DFT results

With PBEsol, we obtain for Al5 Ga3 Nb2 Si2 (P321) a magnetic moment of 0.00 Bohr magnetons per atom.

With r²SCAN, we obtain for Cs4Cu2Cd5S8 (Pban) a magnetic moment of 0.00 Bohr magnetons per atom.

With HSE06, we obtain for O3 W1 (Aea2) a magnetic moment of 0.00 Bohr magnetons per atom.

Calculations on F1 La3 N4 Ru1 (I4/mcm) with r2SCAN+rVV10 yield a magnetic moment of 0.00 Bohr magnetons per atom.

With r²SCAN, we obtain for B5 Nb1 Sc2 (Cmcm) (remark: the magnetic order is undecided) a magnetic moment of 0.07 Bohr magnetons per atom.

With r2SCAN+rVV10, we obtain for LiMgTiWO6 (R3) a magnetic moment of 0.10 Bohr magnetons per atom.

Calculations on Al4 Co1 Mg1 (Cmcm) with r²SCAN yield a magnetic moment of 0.00 Bohr magnetons per atom.

With r2SCAN+rVV10, we obtain for Cd1 Te1 (P6₄22) a magnetic moment of 0.00 Bohr magnetons per atom.